{"formula": "Ti6CN2O3 (100)", "sg": "C2/m", "case": "6.4-Å-thick slab", "xc": "HSE12", "workfunction [eV]": 2.0}
{"formula": "TiTaC", "sg": "R3m", "xc": "r2SCAN meta-GGA", "DOS near E_F (about ±0.4 eV) [states/eV per atom]": 0.602}
{"formula": "L12 Fe3Pt", "sg": "Pm-3m", "case": "Ga_{Fe}, substituted fraction x = 1/24", "xc": "HSE06 hybrid DFT", "remark": "doubtful: the cells may differ in a second way, such as a distortion that only some of them made, so their differences needn't come from the stated change", "DOS near E_F (about ±0.4 eV) [states/eV per atom]": 0.357, "spin polarisation near the Fermi level [%]": -40.81, "total magnetic moment per cell [Bohr magnetons]": 75.23, "highest spin moment of any atom [Bohr magnetons]": 3.466}
{"formula": "AuCuSn2", "sg": "P-1", "xc": "r2SCAN meta-GGA", "unit-cell edge length a [Å]": 4.266, "b lattice parameter [Å]": 5.267, "unit-cell parameter c [Å]": 11.28}
{"formula": "SnMoSe4", "case": "sheet", "xc": "SCAN+rVV10", "workfunction [eV]": 5.5}
{"formula": "cubic K2GeF6 (110)", "case": "5.8-Å-thick slab", "xc": "r²SCAN+D3(BJ)", "ionization potential [eV]": 9.1}
{"formula": "B2NP", "sg": "Pmn21", "case": "(100) surface, 4.3 Å film", "xc": "GGA-PBEsol", "electron affinity [eV]": 5.2}
{"formula": "NiCu2Al (100)", "sg": "I4/mmm", "case": "5.3-Å-thick slab", "xc": "EAM (force field)", "specific surface energy [J m⁻²]": 1.5}